Computed values

Q: What does PBEsol on r²SCAN geometries give for Pd on Ti's site in amorphous Ti35Al15N50 (mean over sites) (remark: not checked against measurements; a learned potential made the glass)?
A: The substitution energy (against bulk Pd and bulk Ti) is 3.10 eV.

Q: What does HSE06 give for Te_S in orthorhombic antimony trisulfide (on the 4c site with 3 Sb neighbours at a mean 2.63 Å) (remark: this charge state isn't settled)?
A: The distance from the Te atom to its nearest neighbour, S (charge +2) is 2.46 Å, the displacement of the Te atom from the lattice site (charge +2) is 0.56 Å, the distance from the Te atom to its nearest neighbour, Sb (charge 0) is 2.81 Å, the displacement of the Te atom from the lattice site (charge 0) is 0.31 Å, the distance from the Te atom to its nearest neighbour, Sb (charge -2) is 2.84 Å and the displacement of the Te atom from the lattice site (charge -2) is 0.34 Å.

Q: What does r²SCAN+rVV10//rev-vdW-DF2 give for AlF2I* → AlFI* + F* over the clean Al-terminated D023-ZrAl3(110) surface (remark: this method puts whole depositions too far uphill)?
A: The reaction energy (each species adsorbed separately) is 0.31 eV.

Q: What does r²SCAN+rVV10 on r²SCAN geometries give for cleavage on the (100) plane of CaF2 [Fm-3m] (fluorite-type structure, a cut that shares one atomic plane's atoms between the two sides, with F outermost on both sides) (remark: not checked against measurements; this cut was chosen for its relaxed work, and a flat one may break fewer bonds)?
A: The rigid work of separation (both faces together, unrelaxed) is 3.00 J/m² and the peak traction (in rigid separation, estimated at r2SCAN's peak opening) is 20.0 GPa.